DFT-r2SCAN predicts that Cs2RbPaF8 in #119 has a hole mass (in the ab plane) of 29 m_e.
DFT-r2SCAN gives BiCdIrO6 in #163 a hole mass (in the ab plane) of 1.1 m_e and a hole mass (along c) of 6.6 m_e.
r2SCAN+rVV10 gives RaYCuSe3 in #63 a hole mass (along a) of 0.39 m_e, a hole mass (along c) of 1.2 m_e and a hole mass (along b) of 1.7 m_e.
r2SCAN+rVV10 gives Tl2HfCl4F2 in C2/m a hole mass (at 2° from [10−1]) of 0.88 m_e, a hole mass (along b) of 3.0 m_e and a hole mass (at 26° from the normal to the ab plane) of 4.9 m_e.
r2SCAN+U gives Sm2Co(SO4)2(TeO3)2 in #2 a hole mass (along a) of 6.4 m_e and a hole mass (at 15° from [01−1]) of 20 m_e.
DFT-r2SCAN gives Cu2O(PO4) in #58 a hole mass (along c) of 1.3 m_e, a hole mass (along b) of 3.4 m_e and a hole mass (along a) of 11 m_e.
r2SCAN+rVV10 predicts that SiAs4Te7 in #164 has a hole mass (in the ab plane) of 0.24 m_e and a hole mass (along c) of 0.21 m_e.
r2SCAN+rVV10 gives Ba(O2)5 in #123 a hole mass (in the ab plane) of 2.1 m_e.
DFT-r2SCAN predicts that K3NaMo2O8 in #15 has a hole mass (at 3° from the normal to the bc plane) of 7.4 m_e and a hole mass (along b) of 9.8 m_e.
DFT-r2SCAN predicts that low-temperature argyrodite Li6AsS5I has a hole mass (along b) of 1.6 m_e, a hole mass (at 9° from a) of 1.7 m_e and a hole mass (at 9° from the normal to the ab plane) of 2.9 m_e.
DFT-r2SCAN predicts that Fr4CuSi2O7 in P-1 has a hole mass (along a) of 17 m_e.
r2SCAN+rVV10 gives C12H10Cu3N36O2 in #2 a hole mass (at 12° from b) of 46 m_e.
DFT-r2SCAN gives Na4CaP6O18 in #15 a hole mass (at 5° from c) of 8.3 m_e, a hole mass (at 5° from the normal to the bc plane) of 26 m_e and a hole mass (along b) of 47 m_e.
DFT-r2SCAN gives alpha-AgSbS2 in #15 a hole mass (along b) of 1.2 m_e, a hole mass (at 4° from the normal to the ab plane) of 1.3 m_e and a hole mass (at 4° from a) of 2.1 m_e.
DFT-r2SCAN gives K2UHfN4 in #10 a hole mass (at 2° from a) of 0.77 m_e, a hole mass (along b) of 0.92 m_e and a hole mass (at 2° from the normal to the ab plane) of 3.9 m_e.
r2SCAN+rVV10 gives SbOF3 in #63 a hole mass (along c) of 0.84 m_e and a hole mass (along b) of 3.9 m_e.
r2SCAN+rVV10 predicts that ZnInAlTe2Se2 in #1 has a hole mass (at 14° from [1−11]) of 0.18 m_e, a hole mass (at 9° from a) of 0.89 m_e and a hole mass (at 18° from the normal to the ac plane) of 3.9 m_e.
r2SCAN+U gives Sr2La2CuMnO8 in C2/m a hole mass (at 8° from c) of 0.72 m_e, a hole mass (along b) of 2.7 m_e and a hole mass (at 8° from the normal to the bc plane) of 4.2 m_e.
r2SCAN+rVV10 predicts that KBaHI2 in #129 has a hole mass (in the ab plane) of 3.1 m_e and a hole mass (along c) of 5.2 m_e.
DFT-r2SCAN predicts that Cs2ZrGe2O7 in C2/c has a hole mass (at 3° from a) of 2.1 m_e, a hole mass (along b) of 4.8 m_e and a hole mass (at 3° from the normal to the ab plane) of 15 m_e.
r2SCAN+rVV10 gives CaLaAsTe in R3m a hole mass (in the ab plane) of 0.78 m_e and a hole mass (along c) of 0.64 m_e.
r2SCAN+rVV10 predicts that RbAcTiS4 in #11 has a hole mass (along b) of 0.61 m_e, a hole mass (at 14° from [10−1]) of 2.4 m_e and a hole mass (along [101]) of 13 m_e.
DFT-r2SCAN predicts that CsAu(NH3) in #15 has a hole mass (along b) of 0.38 m_e, a hole mass (along a) of 0.56 m_e and a hole mass (normal to the ab plane) of 47 m_e.
DFT-r2SCAN gives K2CoAgH6 in P-3m1 a hole mass (along c) of 5.2 m_e.
r2SCAN+U+rVV10 gives RbCaCoBr5 in #15 a hole mass (at 5° from the normal to the bc plane) of 5.5 m_e, a hole mass (along b) of 13 m_e and a hole mass (at 5° from c) of 13 m_e.
DFT-r2SCAN gives Na4Cu(P3O9)2·4H2O in #2 a hole mass (at 8° from the normal to the bc plane) of 45 m_e.
DFT-r2SCAN predicts that TlSm2F7 in #65 has a hole mass (along b) of 5.0 m_e, a hole mass (along c) of 12 m_e and a hole mass (along a) of 13 m_e.
DFT-r2SCAN predicts that Rb2HgB9Se9 in #2 has a hole mass (at 2° from [011]) of 1.2 m_e, a hole mass (at 12° from [01−1]) of 7.3 m_e and a hole mass (at 11° from the normal to the bc plane) of 15 m_e.
DFT-r2SCAN gives MoO3 in P4/nmm a hole mass (in the ab plane) of 1.0 m_e.
DFT-r2SCAN gives Ac2O2(CN2) in P-3m1 a hole mass (in the ab plane) of 13 m_e and a hole mass (along c) of 0.66 m_e.
DFT-r2SCAN gives Zn3FeCr8Se16 in #160 a hole mass (in the ab plane) of 3.3 m_e and a hole mass (along c) of 3.7 m_e.
r2SCAN+rVV10 gives C5H11N in #14 a hole mass (along b) of 3.7 m_e, a hole mass (at 3° from the normal to the bc plane) of 4.0 m_e and a hole mass (at 3° from c) of 46 m_e.